Calculated properties

initially bare Mo(110), after adsorbing 7.2 N per nm², reaction 1/2 N2(g) → N(surface), 0.84 nm² cell
functional: RPBE//r2SCAN+rVV10
remark: r2SCAN+rVV10 missed its lab check
mean energy of reaction for building up this coverage from zero: -1.32 eV
mean energy of reaction for raising the coverage from 4.8 per nm² to this value: -1.10 eV

CNH adsorbed on RhAl(110) exposing both Al and Rh atoms
functional: rev-vdW-DF2
sum of net atomic Bader charges over the adsorbate: -0.11 e
adsorbate-induced work function change, one adsorbate per 1.01 nm²: -0.77 eV
ω_max of the adsorbate (harmonic): 3644 cm-1

InGaZnO4 in a low-density amorphous state at 5.53 g/cm³, Ga atom (bonded to 5 O at 1.91 to 2.19 Å), defect-free, quenched sample 2
functional: r²SCAN
remark: such values missed their lab check; a learned potential made the glass
⁷¹Ga quadrupole coupling C_Q (eQV_zz/h): 9.6 MHz
electric-field-gradient (EFG) asymmetry η: 0.74

alpha-Al2O3 (R-3c), O_i-Cl_O, charge +1, C1 symmetry, atom: the defect's O, with 1 O and 2 Al as neighbours
functional: r²SCAN
remark: the structure may be metastable in r2SCAN
on-site force constant along the stiffest axis (all other atoms fixed): 44.9 eV/Å²
on-site IFC (intermediate axis, other atoms fixed): 21.8 eV/Å²
minimum principal value of the onsite force-constant tensor Φii (all other atoms clamped): 6.80 eV/Å²

GeAsSe (Pnna), point defect Ru_i
functional: r2SCAN+rVV10 with HSE06 band edges
remark: a lower state may be missing
ZPL position for electron capture by a center of charge +1: 1.35 eV
lattice relaxation energy for electron capture by the +1 charge state: 0.22 eV
mean phonon energy of the q → q − 1 electron-capture transition with q = +1: 19 meV
lower-bound Huang-Rhys factor for capture of an electron by the defect with charge +1: 11.8
classical ΔEb for nonradiative electron capture at charge +1: 1.45 eV
spectral width of the emission at T = 300 K (e⁻ capture, initial q = +1): 0.26 eV

O at an interstitial site in amorphous Ga-Zn oxide (Ga:Zn = 5:1 at. ratio), at a site where it rests at charge 0 as a peroxide ion, with O bonded to Ga at 1.84 Å, and O bonded to Ga at 1.87 Å, Ga at 1.93 Å
functional: r²SCAN
remark: a learned potential made the glass; not checked against measurements, and a related check on crystals missed; the RPA puts such levels lower in energy; one site in one model
transition level (0/2-) below Ec: 1.42 eV

non-crystalline Si2N2O, reaction Si-N + H2O → Si-OH + H-N of one molecule with one Si-N bond, at one 1.79 Å bond picked for a low transition state, with the attacked Si bonded to 4 N, and the leaving N to 3 Si at angles of 93° and 156° to the bond, at the transition state
functional: r2SCAN+rVV10
remark: a learned potential made the glass
net Bader charge of the silicon atom under attack: 3.11 e
Bader charge q(N) of the leaving atom: -2.20 e
Bader charge of the oxygen from the molecule: -1.42 e
transferred-H Bader charge: 0.62 e

formation of [Ru(C7H6N2)(OH)(H2O)4]²⁺ from [Ru(H2O)6]³⁺ and C7H5N2⁻ in aqueous solution with release of H2O, ligand, in any protonation state: benzimidazole
functional: r2SCAN-D4/SMD//B3LYP-D4 with 12 explicit outer waters
remark: the same calculation in ωB97M-V/SMD missed its lab check; the method's mean absolute error on like measurements is 1.9 log units
log10 K_assoc at T = 25 °C: 21.7

titanium oxide (Ti4O7) (P-1)
functional: optB88-vdW//rev-vdW-DF2
remark: not checked against measurements; open d shells are described poorly without a U
harmonic formation free energy at 200 °C relative to solid Ti and gaseous O2 at 1 bar: -2.963 eV/atom
harmonic formation free energy at 300 °C relative to solid Ti and gaseous O2 at 1 bar: -2.904 eV/atom
harmonic formation free energy at 400 °C relative to solid Ti and gaseous O2 at 1 bar: -2.846 eV/atom

4H-SiC (P63mc), Ca on Si's site, in its lowest form at each charge
functional: DD-r2SCAN
remark: the spin is unsure; not checked against measurements
acceptor level (0/-) above Ev: 1.28 eV
pressure dependence of the (0/-1) level above EV, d(ET − EV)/dP: 4 meV/GPa
d(EC − ET)/dp, 0/-1 level: -1 meV/GPa

a 5-atom Ag cluster on α-cristobalite SiO2(101) with 4.9 single silanols per nm², unreacted with the surface
functional: rev-vdW-DF2
remark: the same calculation in r2SCAN+rVV10 missed its lab check; the flat form isn't level
energy of the heaped or upright form less the flat-lying form: -0.02 eV

BHCl adsorbed on the Ni (111) facet
functional: RPBE//rev-vdW-DF2
remark: the same calculation in rev-vdW-DF2 missed its lab check
formation energy relative to BH3(g), HCl(g) and H2(g): -1.92 eV

beta-Si3N4
functional: HSE06 (partly with r2SCAN force constants) + Boltzmann transport (3- and 4-phonon and isotope scattering)
remark: the same calculation in r2SCAN missed its lab check; this method makes the pure crystal's conductivity far too high
300 K lattice thermal conductivity k⊥c: 141 W m⁻¹ K⁻¹
lattice thermal conductivity along the c axis at 300 K: 332 W m⁻¹ K⁻¹
expt.: thermal conductivity 180 W/(m K) (β, along c, individual grain in sintered ceramic, thermoreflectance microscopy)

cubic diamond (C), point defect Sc_C, charge -1, no free-carrier scattering
functional: PBEsol (partly with r2SCAN force constants) + T-matrix and Boltzmann transport
remark: the same calculation in r2SCAN missed its lab check on dopants that give free carriers; may not be converged in the phonon mesh; from a small supercell, whose images affect the defect strongly
critical defect density nc for a 10% loss of lattice thermal conductivity (LTC) at 300 K: 1.5e+18 per cm³
critical defect density nc for a 50% loss of lattice thermal conductivity (LTC) at 300 K: 1.8e+19 per cm³

otherwise Cl-terminated Si(001)-(2×1), reaction Ge2H6(g) → GeH3* + GeH3* (dissociative adsorption) at the two atoms of one dimer (bare Si and bare Si), 2.36 nm² cell
functional: HSE06-D3(BJ)//r2SCAN+rVV10 with a ωB97M-V cluster correction
remark: r2SCAN+rVV10 missed its lab check on barriers; a lower path may exist
transition-state energy relative to the adsorbed state: 1.02 eV
apparent barrier referenced to separated reactants: 0.15 eV
reverse reaction barrier: 2.95 eV

CH3OH surface species on a TaSi2(10-12) slab with silicon termination
functional: r2SCAN+rVV10//rev-vdW-DF2
remark: the same calculation in rev-vdW-DF2 missed its lab check
E_ads (negative if bound): -0.68 eV
formation energy relative to CH4(g), H2O(g) and H2(g): 0.60 eV